Simulation summary

amorphous In-Zn oxide (In:Zn = 5:1), In atom (with a share of the trapped electrons; neighbours O at 2.20, 2.24, 2.25 and 2.26 Å; nearest metal In at 2.98 Å; 2.81 Å from the defect) at interstitial H (charge -1; as a hydroxyl; nearest metals Zn at 2.5 Å, Zn at 2.7 Å, In at 2.8 Å, In at 2.8 Å and In at 2.9 Å); r2SCAN ΔSCF (remark: not checked against measurements; a learned potential made the glass; it may ionize in a larger cell; metals trap two of the electrons, and in HSE06 such forms are almost never as stable as charge +1; without the cell's charged background, about 0.2 eV higher per unit of positive charge); core-level In 3d binding-energy shift (relative to its element's mean in the defect-free film): 0.09 eV
reaction Hf(MeCp)* → Hf(cyclo[C(CH2)CHCHCHCH])* + H* on Hf/N-terminated HfN(100); rev-vdW-DF2 (remark: the barrier may be too low, as DFT didn't follow the whole path); C-H distance in the transition state (breaking bond): 1.44 Å; magnitude of the transition state's imaginary frequency (rigid slab): 950 cm-1; net Bader charge on the adsorbate in the transition state: 0.13 e; zero-point correction to the forward barrier: -0.16 eV
nitrided SiO2/4H-SiC (polar faces), Si atom (bonded to 1 H at 1.48 Å and 3 C at 1.88 Å; bonded to the added H; 0.8 Å into the 4H-SiC from the interface at the Si face (0001) of 4H-SiC) at an O vacancy with added 2 H (charge +2; 1.3 Å into the amorphous SiO2 from the interface at the Si face (0001) of 4H-SiC) in a stack; r2SCAN ΔSCF on HSE06 geometries (remark: atoms' shifts narrowly missed their lab check; one small model of the interface; the frozen core made Si's shifts 12% too large in test molecules); core-level Si 2p binding-energy shift (relative to the mean line inside the 4H-SiC without the defect): 0.74 eV
WO2(OH)-OWO2OH + H2C2O4 W-O bond-cleavage step in water, on a cluster model of WO3, explicit solvation by 3 further H2O, 1 mol dm⁻³ etchant, mechanism in which the metal first coordinates the new ligand; ωB97M-V/C-PCM//B3LYP-D4 (remark: this method missed its lab check; the metal has fewer neighbors than in many solids, so may react far more easily than its film; the metal may hold too few waters; ωB97M-V's barriers on metals are below measured ones; forms with a further bridge, which can be much lower, were left out); Gibbs energy barrier at 25 °C (largest rise from the reactants or any minimum reached first): 46.2 kJ/mol; log10 of the Eyring rate per bond in s⁻¹ (25 °C, 1 mol/L of etchant): 4.7
perovskite CaTiO3:Pb (2 Pb_Ca per 8 f.u.), one special quasirandom structure, stress-free, space group P42mc; r2SCAN+rVV10 (remark: not checked against measurements); computed band gap: 2.41 eV
initially bare Ge(100), with buckled dimers (p(2×2)), after adsorbing 6.3 I per nm², removal of one surface atom as GeI(g), 1.28 nm² cell; RPBE//r2SCAN+rVV10 (remark: not checked against measurements; an upper bound); removal energy (at the easiest site found, with any ligands taken from the surface): 2.43 eV
tetragonal niobium trialuminide (NbAl3) in I4/mmm, interstitial N (N_{i}) diffusion, (001) in-plane, fastest direction overall, N2 gas at 1 bar, extrapolated from infinite dilution assuming no compound forms; RPBE + harmonic transition-state theory on rescaled r2SCAN geometries and vibrations (remark: not checked against measurements); log10 of the permeability in atoms/(m s) (100 °C): -12.7; log10 of the permeability in atoms/(m s) (400 °C): 1.2; log10 of the permeability in atoms/(m s) (800 °C): 7.7
H impurity in a Σ5(001) twist boundary of FCC Ir, 1.35 solute atoms/nm²; DFT (PBEsol) (remark: the same calculation in r2SCAN missed its lab check); segregation energy from its most stable site in bulk Ir (negative if bound) (most stable site): -0.63 eV
oxygen vacancy with incorporated sulfur near the interface between amorphous La2O3 and the amorphous SiO2 beneath it, z = 0.5 Å into amorphous La2O3, with z = 0 at interface 1; DFT (r2SCAN) (remark: one site in one model; the glass itself may hold the carrier; includes a wider rearrangement of the stack; its depth differs with its charge; the same calculation in HSE06 missed its lab check); transition level above valence band of amorphous La2O3 (0/-2): 3.35 eV
initially bare InP(110), after adsorbing 10.9 Cl per nm², reaction Cl(g) → Cl(surface), 1.47 nm² cell; rev-vdW-DF2//r2SCAN+rVV10 (remark: r2SCAN+rVV10 missed its lab check on metals; a rebuilt layer, which a real surface needn't reach); mean reaction energy (from zero up to this coverage): -3.02 eV
an extra F atom in amorphous Ta75Si25, in one cell, at the highest saddle of the easiest endless path, with nearby atoms Ta 2.08, Ta 2.11, Ta 2.16, Ta 2.63 Å away, without zero-point energy; RPBE on rescaled r2SCAN geometries (remark: not checked against measurements; for H in metallic glasses such barriers are mostly above the measured ones; a learned potential made the glass); activation energy of permeation (per atom, from F2 gas): -0.11 eV; activation energy of diffusion: 1.55 eV
substitutional Cl at the O site in a-InGaZnO with In:Ga:Zn = 2:3:1, on a host O site, original nearest neighbours Ga (1.94 Å), Ga (2.06 Å), In (2.23 Å) and In (2.37 Å); HSE06 (relaxed in HSE06) (remark: a learned potential made the glass; not checked against measurements; one site in one model); Fermi level, counted upwards from the conduction band minimum, at which the ion takes two electrons and parts into a neutral O vacancy and a distant ion (charge +1): 0.79 eV